Calculated properties

Crystal; System; Theory; Remark; Result
bare Cu(111) surface; "reaction SiH2(NEt2)2 → C8H21N2Si* + H* (by C-H scission; SiH2(NEt2)2 = bis(diethylamino)silane), lateral cell area: 1.48 nm²"; optB88-vdW//r²SCAN+rVV10; r2SCAN+rVV10 missed its lab check on barriers; "activation energy E_a referenced to the adsorbed state 1.04 eV; ΔE‡ relative to the separated reactants -0.16 eV"
amorphous Al2O3 with 7.2 OH per nm², carrying the product of MoCl5 → MoCl4* + Cl* (with one of the surface's O pulled off it and onto the Mo in the product's settled form, so that the unit has no bond to the surface); reaction MoOCl4* + H2 → MoHOCl3* + HCl, supercell area 1.11 nm², p_gas = 10 Pa; transition-state theory on HSE06-D3(BJ)//r²SCAN+rVV10; "not checked against measurements; one patch of a glass that a learned potential made; the precursor's own reaction is doubtful; the slab has a lower form"; "Arrhenius activation energy for reaction from the adsorbed state (250 °C) 1.03 eV; log10 of the rate constant from the adsorbed state in s⁻¹ at 250 °C -0.4; decadic logarithm of the reverse reaction rate constant, k in s⁻¹, at 250 °C 9.9; Arrhenius activation energy for desorption of the gaseous product at 250 °C 0.42 eV; log10 of the rate coefficient for desorption of the gaseous product in s⁻¹ at 250 °C 11.2; log10 of the reactive sticking coefficient at 250 °C -12.4"
5-atom Cu cluster on bare Si0.5Ge0.5(100), with buckled dimers (p(2×2)); -; r²SCAN+rVV10; "this method missed its lab check; reactions weren't searched for, so a lower one may exist"; energy of the surface-bond-breaking configuration relative to the lowest-energy intact configuration -0.05 eV
O at the asymmetric Σ75 52.2° GB with planes (3 -4 0)/(2 -11 10) in face-centred cubic Ir; lowest-energy solute arrangement identified, 5.41 per nm²; RPBE; "not checked against measurements; the solute changed the boundary's structure; a lower structure may exist"; E_seg relative to the most stable site in bulk Ir, averaged per solute atom (negative if bound) -2.30 eV
vapor-phase abstraction reaction of IrCl(CO)3 with hydrogen atoms producing Ir(CO)3 and HCl; -; CCSD(T)//ωB97X-D3(BJ); "the same calculation in ωB97M-V missed its lab check on activation energies; strong spin-orbit coupling is left out; its basis overbinds saddles with such heavy atoms, so the barrier is probably too low"; enthalpy of the doublet transition state relative to the separated reactants at 298 K -24.3 kJ/mol
gallium dangling bond back-bonded to three nitrogen atoms near the interface of SiO2 on polar GaN faces; 0.7 Å into the GaN from interface 1, the Ga face, (0001), of GaN against SiO2, total charge 0, reaction: Ga• + H2 → Ga-H + H; HISS; "one path at one site in one model; the released atom ends up bonded, not free; more than one step, with one saddle converged; the reactants have a lower arrangement; not checked against measurements"; forward barrier height 0.69 eV
CH3CCH adsorbed on the Al-terminated θ-CuAl2(001) surface; -; detailed balance with unit sticking on RPBE//rev-vdW-DF2; the same calculation in rev-vdW-DF2 missed its lab check on binding energies; "lg(k_des/s⁻¹) at T = 200 °C 0.8; lg(k_des/s⁻¹) at T = 300 °C 3.6; lg(k_des/s⁻¹) at T = 400 °C 5.5"
Al0.67Sc0.33N in the sodium chloride structure with Be occupying 4.17% of the cation positions and O occupying 4.17% of the anion positions; zero stress, one Al30Sc16Be2N46O2 special quasirandom structure (SQS); DFT-LDA; not checked against measurements; cell parameter a 4.174 Å